Cs2SnBr3I3 (Fmm2, #42), -1.2% biaxial strain in the (100) plane by DFT (PBE) => strain energy per atom 0.430 meV per atom, mean biaxial stress (tension positive) -0.134 GPa
cadmoselite (cadmium(II) selenide), +3% uniaxial strain along [0001] by r2SCAN meta-GGA => strain energy per atom 4.787 meV per atom, uniaxial stress (tension positive) 1.817 GPa
magnesium cadmium oxide (MgCd4O5) (Cm, #8), +1% uniaxial strain along [010] by HSE03 (remark: doubtful: it includes the strain energy of another functional's geometry) => strain energy per atom 0.028 meV per atom
intermetallic Ni3Cu3Sn2 (Pm, #6), -1% uniaxial strain along [100] by MACE-MPA-0 (machine-learned potential) => strain energy per atom 0.425 meV per atom, uniaxial stress (tension positive) -1.013 GPa
FePtNi4 (P3m1), +0.5% biaxial strain in the (0001) plane by EAM (force field) => strain energy per atom 0.582 meV per atom, mean biaxial stress (tension positive) 1.587 GPa
Cd4Ca4As3PCl4 (P-6m2, #187), +1% biaxial strain in the (0001) plane by PET-OMAD-S (machine-learned potential) => strain energy per atom 2.148 meV per atom, mean biaxial stress (tension positive) 1.194 GPa
cassiterite (stannic oxide), +1% biaxial strain in the (001) plane by rigid-ion Morse (force field) => strain energy per atom 3.011 meV per atom, mean biaxial stress (tension positive) 3.957 GPa
titanium tungsten oxide (TiWO5) (Pmn2_1, #31), +1% biaxial strain in the (001) plane, other dimensions held by MACE-MPA-0 (machine-learned potential) => strain energy per atom 2.875 meV per atom, mean biaxial stress (tension positive) 3.211 GPa
hafnium titanate (HfTiO4) (I-4m2, #119), -0.8% biaxial strain in the (001) plane by DFT (PBE) => strain energy per atom 1.371 meV per atom, mean biaxial stress (tension positive) -2.147 GPa
WMo3Se4Te4 (P-6m2, #187), +1% biaxial strain in the (0001) plane by rev-vdW-DF2 => strain energy per atom 2.368 meV per atom, mean biaxial stress (tension positive) 1.717 GPa
antifluorite disodium selenide, +1% uniaxial strain along [001] by MACE-MPA-0 (machine-learned potential) => strain energy per atom 0.332 meV per atom, uniaxial stress (tension positive) 0.399 GPa
barium titanium tin oxide (Ba2TiSnO6) (P4/mmm, #123), -1% biaxial strain in the (001) plane by rigid-ion Morse (force field) => strain energy per atom 2.213 meV per atom, mean biaxial stress (tension positive) -2.678 GPa
scandium gallium aluminum nitride (ScGaAl2N4) (P-42m, #111), +2.25% shear strain between [001] and [100] by DFT-LDA => strain energy per atom 2.006 meV per atom, shearing stress (τ) 2.523 GPa
Na6SnWO8 (P2), +2.4% biaxial strain in the (001) plane by DFT (PBEsol) => strain energy per atom 7.519 meV per atom, mean biaxial stress (tension positive) 3.878 GPa
lead zirconate titanate 50/50 (Pb2ZrTiO6) (Pmm2, #25), -0.5% biaxial strain in the (001) plane by MACE-MPA-0 (machine-learned potential) (remark: doubtful: it relaxed to a cell whose proportions differ from the given one's by over 8%) => strain energy per atom 0.137 meV per atom, mean biaxial stress (tension positive) -0.296 GPa
GaB3N2P2 (Imm2), +1.6% biaxial strain in the (010) plane by GFN1-xTB (tight binding) => strain energy per atom 6.289 meV per atom, mean biaxial stress (tension positive) 4.413 GPa
gamma-molybdenum monocarbide (P-6m2, #187), -1% uniaxial strain along [0001] by MACE-MPA-0 (machine-learned potential) => strain energy per atom 1.866 meV per atom, uniaxial stress (tension positive) -5.749 GPa
In3GaN4 (Pm), -1.5% biaxial strain in the (001) plane by DFT-LDA => strain energy per atom 5.627 meV per atom, mean biaxial stress (tension positive) -3.969 GPa
strontium zirconium tin oxide (Sr2ZrSnO6) (P4/m, #83), -1% biaxial strain in the (001) plane by rigid-ion Morse (force field) => strain energy per atom 2.676 meV per atom, mean biaxial stress (tension positive) -3.167 GPa
titania (TiO2) (Pnma, #62), +1.5% biaxial strain in the (010) plane by Buckingham (force field) (remark: doubtful: it relaxed to a cell whose proportions differ from the given one's by over 8%) => strain energy per atom 5.484 meV per atom, mean biaxial stress (tension positive) 3.265 GPa
hafnium cobalt germanide (Hf4Co7Ge6) (Im-3m, #229), -1.5% biaxial strain in the (110) plane by PET-OMat-S (machine-learned potential) => strain energy per atom 7.206 meV per atom, mean biaxial stress (tension positive) -5.525 GPa
paraelectric LiNbO3 (R-3c), -4.5% biaxial strain in the (0001) plane by DFT (PBEsol) => strain energy per atom 43.79 meV per atom, mean biaxial stress (tension positive) -15.32 GPa
gallium(II) telluride (GaTe), isolated sheet, +1% uniaxial strain in its plane, at right angles to a shortest lattice vector by PET-MAD-S 1.6+D3(BJ) (machine-learned potential) => strain energy per atom 0.639 meV per atom, σ2D (uniaxial, tensile positive) 0.578 N/m
zirconium(IV) sulfide (ZrS2), isolated sheet, -0.75% uniaxial strain along a shortest lattice vector by DFT-LDA => strain energy per atom 0.538 meV per atom, σ2D (uniaxial, tensile positive) -0.627 N/m
zinc silicon nitride (ZnSiN2) (R3m, #160), -1% biaxial strain in the (0001) plane by optB88-vdW => strain energy per atom 2.460 meV per atom, mean biaxial stress (tension positive) -3.860 GPa
LaYGeI2, sheet, -1.5% biaxial strain in its plane by DFT (PBE) => strain energy per atom 3.782 meV per atom, mean in-plane stress (σxx + σyy)/2 (negative in compression) -1.224 N/m
intermetallic NiFe (R-3m, #166), +2% uniaxial strain along [11-20] by MEAM (force field) => strain energy per atom 2.672 meV per atom, uniaxial stress (tension positive) 3.570 GPa
MgTi2P2O10 (P21/c), +2.25% shear strain between [010] and [100] by PET-OMat-S+D3(BJ) (machine-learned potential) => strain energy per atom 1.319 meV per atom, shearing stress (τ) 1.610 GPa
α-silver antimony disulfide (C2/c, #15), +0.75% uniaxial strain along [001] by MACE-MPA-0 (machine-learned potential) => strain energy per atom 0.130 meV per atom, uniaxial stress (tension positive) 0.224 GPa
SnGe5N8 (Pm), +1.2% biaxial strain in the (001) plane by PET-OMat-S (machine-learned potential) => strain energy per atom 3.095 meV per atom, mean biaxial stress (tension positive) 3.089 GPa
bismuth disulfide (BiS2) (C2/m, #12), -1% biaxial strain in the (001) plane by PBE+D3 => strain energy per atom 1.787 meV per atom, mean biaxial stress (tension positive) -1.178 GPa
bismuth telluride chloride (BiTeCl) (P6_3mc, #186), +2% biaxial strain in the (0001) plane by DFT-LDA => strain energy per atom 3.496 meV per atom, mean biaxial stress (tension positive) 0.971 GPa